Calculations on Mn$_2$Ge$_5$O$_{12}$ (P$\bar{1}$, #2) with r2SCAN+U+rVV10 yield a calculated density of 5.36 g/cm3 and a formation energy with respect to competing phases of 64 meV/atom.
With r²SCAN, we obtain for Cs$_2$Li$_4$Mo$_3$O$_{12}$ (P1, #1) a formation energy of -2.29 eV/atom.
With r²SCAN, we obtain for Ni4Rh3Pt (C222) a formation energy of -0.01 eV/atom.
Calculations on TlSrPbTaO6 (R3) with HSE06 yield a calculated electronic band gap of 3.19 eV.
Calculations on GdAuAs$_2$ (Cmce, #64) with r²SCAN (remark: the magnetic order is undecided) yield a magnetic moment per atom of 0.00 μB/atom.
Calculations on α-AlAsO$_4$ with HSE06 yield a calculated E$_g$^dir of 6.35 eV.
With HSE06 with spin-orbit coupling, we obtain for NaPbIF$_2$ (I4mm, #107) an energy gap E$_g$ from the HSE06 hybrid functional with spin–orbit interaction of 3.28 eV, a HSE06 spin splitting at the valence band maximum of 46 meV, a HSE06 spin splitting at the conduction band minimum of 7 meV, a Rashba parameter at the conduction band minimum (HSE06) of 0.30 eV Å, a single-axis share of the spin texture at the conduction band minimum in HSE06 of 50 % and an overall weight of one spin axis in the CB-edge spin texture with the HSE06 hybrid functional of 50 %.
Calculations on TbH$_3$ (Fm$\bar{3}$m, #225) with PBE yield a formation energy of -0.54 eV/atom.